Computed values

[GW (G₀W₀@PBEsol)] wurtzite aluminum arsenide (remark: doubtful: the k-points may have missed a band edge, or a crossing of bands): calculated E_gap = 2.33 eV; vs measured: AlAs (F-43m): band gap = 2.2 eV (298 K)
[GGA-PBE] nickel disilicide (NiSi₂) (I4/mmm, No. 139): ΔEf = 0.03 eV per atom; vs measured: NiSi2 (CaF2 type, Fm-3m): formation enthalpy = -20.7 kcal/mol, or -0.299 eV/atom